2H-SnS2 (P-3m1), +1.5% shear strain between [11-20] and [0001]; PBE+D3(BJ); average nearest-neighbor distance ⟨dNN⟩: 2.580 angstrom; shortest center-to-vertex distance in the S coordination polyhedron: 2.580 angstrom; maximum distance from S to its first-shell neighbors: 2.586 angstrom
1T-SnSe2 (P-3m1), +2.4% biaxial strain in (0001), no Poisson relaxation; PBE+D3(BJ); average nearest-neighbor distance ⟨dNN⟩: 2.756 angstrom; shortest center-to-vertex distance in the Sn coordination polyhedron: 2.756 angstrom; maximum distance from Sn to its first-shell neighbors: 2.756 angstrom
RuTi (Pm-3m), constrained to the RuAl lattice; PBEsol; average nearest-neighbor distance ⟨dNN⟩: 2.577 angstrom; average of the 8 shortest interatomic distances from the Ti site: 2.577 angstrom
SrZn2Ge2 (I4/mmm), +2% strain along the [100] axis, no transverse cell relaxation; r2SCAN; average nearest-neighbor distance ⟨dNN⟩: 2.728 angstrom; shortest center-to-vertex distance in the Zn coordination polyhedron: 2.582 angstrom; maximum distance from Zn to its first-shell neighbors: 2.616 angstrom
YCo3B2 (P6/mmm), +3% biaxial strain in (0001), no Poisson relaxation; PBE; average nearest-neighbor distance ⟨dNN⟩: 2.263 angstrom; shortest center-to-vertex distance in the Y coordination polyhedron: 2.974 angstrom; maximum distance from Y to its first-shell neighbors: 3.024 angstrom
CdCl2-type NiCl2 (R-3m), +2% biaxial strain in (0001), no Poisson relaxation; r²SCAN+rVV10; average nearest-neighbor distance ⟨dNN⟩: 2.408 angstrom; shortest center-to-vertex distance in the Ni coordination polyhedron: 2.408 angstrom; maximum distance from Ni to its first-shell neighbors: 2.408 angstrom
FeCoNi2B4 (Pm), -3.6% uniaxial strain along [100], other dimensions held; PBE; average nearest-neighbor distance ⟨dNN⟩: 1.918 angstrom; shortest center-to-vertex distance in the B coordination polyhedron: 1.776 angstrom; maximum distance from B to its first-shell neighbors: 1.803 angstrom
Mn2ZnAl (P4/mmm), +1.6% uniaxial strain along [001], other dimensions held; PBEsol; average nearest-neighbor distance ⟨dNN⟩: 2.607 angstrom; shortest center-to-vertex distance in the Mn coordination polyhedron: 2.606 angstrom; maximum distance from Mn to its first-shell neighbors: 2.706 angstrom
Ru3NiSi4 (Pm), on the lattice of Pt3NiSi4; PBEsol; average nearest-neighbor distance ⟨dNN⟩: 2.420 angstrom; average of the 10 shortest interatomic distances from the Ru site: 2.622 angstrom
Co4NiSi10 (Immm), +3.6% shear strain between [100] and [001]; PBEsol; average nearest-neighbor distance ⟨dNN⟩: 2.290 angstrom; shortest center-to-vertex distance in the Si coordination polyhedron: 2.281 angstrom; maximum distance from Si to its first-shell neighbors: 2.738 angstrom
ZnTe (F-43m), +2% biaxial strain in the (001) plane, other dimensions held; PBE; average nearest-neighbor distance ⟨dNN⟩: 2.712 angstrom; shortest center-to-vertex distance in the Zn coordination polyhedron: 2.712 angstrom; maximum distance from Zn to its first-shell neighbors: 2.712 angstrom
B27-TiB, [001], [010] shear strain component = +2.25%; PBEsol; average nearest-neighbor distance ⟨dNN⟩: 2.056 angstrom; shortest center-to-vertex distance in the B coordination polyhedron: 1.792 angstrom; maximum distance from B to its first-shell neighbors: 1.817 angstrom
ordered Hf0.25Zr0.75C (P-43m), constrained to the HfSn3C4 lattice; PBE; average nearest-neighbor distance ⟨dNN⟩: 2.196 angstrom; average of the 4 shortest interatomic distances from the Zr site: 2.203 angstrom
ordered In0.2Ga0.8N (R3m), [11-20], [1-100] shear strain component = +1.5%; PBE; average nearest-neighbor distance ⟨dNN⟩: 1.977 angstrom; shortest center-to-vertex distance in the Ga coordination polyhedron: 1.940 angstrom; maximum distance from Ga to its first-shell neighbors: 2.009 angstrom
Pd2Pt6GeSi7 (Pm), constrained to the Pd2Ni6GeSi7 lattice; PBEsol; average nearest-neighbor distance ⟨dNN⟩: 2.347 angstrom
Pt2Al3 (P63/mmc), constrained to the Pt2Si3 lattice; PBE; average nearest-neighbor distance ⟨dNN⟩: 2.481 angstrom; avg. 1NN shell distance (Al site): 2.533 angstrom
MgCd2SSe2 (Imm2), -3.6% biaxial strain in (001), no Poisson relaxation; PBE; average nearest-neighbor distance ⟨dNN⟩: 2.488 angstrom; shortest center-to-vertex distance in the Se coordination polyhedron: 2.528 angstrom; maximum distance from Se to its first-shell neighbors: 2.609 angstrom
kesterite Cu2ZnSnSe4, -2.25% strain along the [001] axis, no transverse cell relaxation; PBE; average nearest-neighbor distance ⟨dNN⟩: 2.450 angstrom; shortest center-to-vertex distance in the Sn coordination polyhedron: 2.605 angstrom; maximum distance from Sn to its first-shell neighbors: 2.605 angstrom
L12 Ni3Ge (Pm-3m), constrained to the Ni3Si lattice; PBE; average nearest-neighbor distance ⟨dNN⟩: 2.479 angstrom; average of the 12 shortest interatomic distances from the Ge site: 2.479 angstrom
ordered Hf0.25Zr0.75O2 (Immm), constrained to the HfNb3O8 lattice; PBE; average nearest-neighbor distance ⟨dNN⟩: 2.054 angstrom; average of the 6 shortest interatomic distances from the Zr site: 2.070 angstrom
ordered ZnS0.5Se0.5 (P3m1), +3% strain along the [11-20] axis, no transverse cell relaxation; r2SCAN; average nearest-neighbor distance ⟨dNN⟩: 2.383 angstrom; shortest center-to-vertex distance in the Zn coordination polyhedron: 2.345 angstrom; maximum distance from Zn to its first-shell neighbors: 2.475 angstrom
ordered Sn0.75Si0.25O2 (P2), +3% strain along the [100] axis, no transverse cell relaxation; PBEsol; average nearest-neighbor distance ⟨dNN⟩: 1.917 angstrom; shortest center-to-vertex distance in the O coordination polyhedron: 1.806 angstrom; maximum distance from O to its first-shell neighbors: 2.107 angstrom
ordered Hg0.5Cd0.5S (Cm), constrained to the HgZnS2 lattice; PBE; average nearest-neighbor distance ⟨dNN⟩: 2.467 angstrom; average of the 4 shortest interatomic distances from the Cd site: 2.474 angstrom
W8CoNiSi2 (P422), -4.5% biaxial strain in (001), no Poisson relaxation; PBEsol; average nearest-neighbor distance ⟨dNN⟩: 2.422 angstrom; shortest center-to-vertex distance in the Co coordination polyhedron: 2.417 angstrom; maximum distance from Co to its first-shell neighbors: 2.425 angstrom
SnGe3Se4, sheet, +0.8% biaxial strain in its plane; PBE; average nearest-neighbor distance ⟨dNN⟩: 2.580 angstrom; separation of the outermost nuclei along the surface normal: 2.754 angstrom; shortest center-to-vertex distance in the Se coordination polyhedron: 2.528 angstrom; maximum distance from Se to its first-shell neighbors: 3.147 angstrom
Ti3Mo3Al4 (Amm2), [001], [100] shear strain component = +3.38%; PBEsol; average nearest-neighbor distance ⟨dNN⟩: 2.530 angstrom; shortest center-to-vertex distance in the Ti coordination polyhedron: 2.531 angstrom; maximum distance from Ti to its first-shell neighbors: 3.345 angstrom
TlAg2PS4 (I-42m), constrained to the KAg2PS4 lattice; PBEsol; average nearest-neighbor distance ⟨dNN⟩: 2.316 angstrom; average of the 8 shortest interatomic distances from the Tl site: 3.279 angstrom
Ba3HfTiO7 (I4mm), constrained to the Sr3HfTiO7 lattice; r2SCAN; average nearest-neighbor distance ⟨dNN⟩: 2.131 angstrom; avg. 1NN shell distance (Ba site): 2.784 angstrom
In3GaAl2N6 (P3m1), +1.6% strain along the [11-20] axis, no transverse cell relaxation; PBE; average nearest-neighbor distance ⟨dNN⟩: 2.003 angstrom; shortest center-to-vertex distance in the Ga coordination polyhedron: 1.957 angstrom; maximum distance from Ga to its first-shell neighbors: 2.051 angstrom
PdNi3Si4 (Pm), +1.5% biaxial strain in (001), no Poisson relaxation; PBEsol; average nearest-neighbor distance ⟨dNN⟩: 2.315 angstrom; shortest center-to-vertex distance in the Pd coordination polyhedron: 2.376 angstrom; maximum distance from Pd to its first-shell neighbors: 2.769 angstrom
tetragonal AgTaO3, constrained to the NaTaO3 lattice; PBE; average nearest-neighbor distance ⟨dNN⟩: 2.105 angstrom; average of the 12 shortest interatomic distances from the Ag site: 2.798 angstrom
Au8Sb3As (P4mm), on the lattice of Cu8Sb3As; PBEsol; average nearest-neighbor distance ⟨dNN⟩: 2.464 angstrom; avg. 1NN shell distance (Au site): 2.690 angstrom